DFT results

crystal; symmetry; method; volume [Å³/atom]
cubic CuLi2As; F-43m; r²SCAN; 13.0
tetragonal PtTiZr; P4/nmm; PBEsol; 17.5
cubic Pb3CaF8; Pm-3m; HSE06; 16.6
BaSr2AlO; P4/mmm; revTPSS; 29.1